| Compound | System | Method | Remark | Result |
|---|---|---|---|---|
| amorphous SiO2 with 4.1 OH per nm² | reaction FC6H4NH2 → C6H5FN* + H* (by N-H scission, opening one of the surface's Si-O bonds), 1.45 nm² cell, gas at 10 Pa | transition-state theory on ωB97M-V//r²SCAN+rVV10 | r2SCAN+rVV10 missed its lab check on sticking probabilities; one patch of a glass that a learned potential made; the product can fall back, so it assumes a further step that takes 1 s; the slab has a lower form; with estimated vibrations | common logarithm of the net per-site reaction rate in s⁻¹ at 150 °C, competition from other reactions ignored -9.3; common logarithm of the net per-site reaction rate in s⁻¹ at 250 °C, competition from other reactions ignored -9.4; common logarithm of the net per-site reaction rate in s⁻¹ at 350 °C, competition from other reactions ignored -10.3; common logarithm of the net per-site reaction rate in s⁻¹ at 450 °C, competition from other reactions ignored -10.8 |
| m-hafnium oxide | point defect Rh_Hf, total magnetization (μB): 1 for q = 0, 0 for q = -1 | DD-r²SCAN | the host also self-traps holes; such values missed their lab check | vertical emission energy for radiative capture of a hole by the defect in charge state -1 1.38 eV; vertical valence-band-to-defect transition energy, initial charge 0 3.04 eV |
| wurtzite AlN co-doped with Ca (16.7% of cation sites) and Sn (16.7% of cation sites) | zero stress, one Al₃₂Ca₈Sn₈N₄₈ special quasirandom structure (SQS) | r²SCAN+rVV10 | - | ECN of N 3.5; mean bond length at N sites 1.945 Å |
| otherwise H-terminated Si₀.₇₅Ge₀.₂₅(001)-(2×1) | reaction SiHCl3(g) → SiHCl2* + Cl* (dissociative adsorption) at the two atoms of one dimer (bare Si and bare Si), 2.41 nm² slab cell | transition-state theory on RPBE//r²SCAN+rVV10 | r2SCAN+rVV10 missed its lab check on barriers; one random arrangement of the alloy | log10 of the reaction rate per free site in s⁻¹ from the gas at 1 Torr and 400 °C -2.7; log10 of the reaction rate per free site in s⁻¹ from the gas at 1 Torr and 600 °C -1.8; log10 of the reaction rate per free site in s⁻¹ from the gas at 1 Torr and 800 °C -1.1; log10 of the reaction rate per free site in s⁻¹ from the gas at 1 Torr and 1000 °C -0.6 |
| subsurface interstitial C under the Rh(111) surface | 1.8 C atoms/nm², most stable site 2.15 to 4.3 Å deep | BEEF-vdW on rescaled rev-vdW-DF2 geometries | the same calculation in rev-vdW-DF2 missed its lab check on pure metals | energy of absorption of carbon with respect to gaseous CH₄ minus 2 H₂ (negative when exothermic) 2.14 eV; energy relative to adsorbed C 0.61 eV |
| a parallel bilayer of MoSi2N4 midway between AbBcBbA BcCaCcB and AbBcBbA CaAbAaC stacking | sites lettered from the bottom, anions in capitals, doped by two symmetric gates, carriers at 300 K, atoms held fixed | r²SCAN+rVV10 | not checked against measurements | electronic free energy relative to AbBcBbA BcCaCcB stacking with 3×10¹³ holes per cm² 12.60 meV per unit cell; electronic free energy relative to AbBcBbA BcCaCcB stacking with 1×10¹³ holes per cm² 12.63 meV per unit cell; electronic free energy relative to AbBcBbA BcCaCcB stacking with 0.3×10¹³ holes per cm² 12.57 meV per unit cell; electronic free energy relative to AbBcBbA BcCaCcB stacking with no carriers 12.51 meV per unit cell; electronic free energy relative to AbBcBbA BcCaCcB stacking with 0.3×10¹³ electrons per cm² 12.58 meV per unit cell; electronic free energy relative to AbBcBbA BcCaCcB stacking with 1×10¹³ electrons per cm² 12.60 meV per unit cell |
| amorphous-phase TiSi₂O₆ | reaction Ti-O + H2O → Ti-OH + H-O of one molecule with one Ti-O bond, bare site, one Ti–O bond (1.75 Å, Ti–O–Ti angle 99°) chosen for a low-lying TS, with 4 O around the Ti to be attacked and 2 Ti around the leaving O | r²SCAN+rVV10 | a learned potential made the glass | QTAIM charge of the attacked Ti center 2.23 e; partial charge (Bader) on the leaving O -1.03 e |
| splitting of NiO(CH₂CHCH₂)* into co-products NiO* and CH₂CHCH₂* on the (111) face of nickel | - | optB88-vdW//rev-vdW-DF2 | the same calculation in rev-vdW-DF2 missed its lab check | activation energy from the adsorbed reactant 0.68 eV |